Computed values

Q: What does PW6B95-D3(BJ)//ωB97X-D3(BJ) give for the gas-phase silylation MoH2Cp2 + SiH4 → MoH(SiH3)Cp2 + H2 (remark: not checked against measurements)?
A: The ΔH_rxn at 298 K is -33.4 kJ/mol.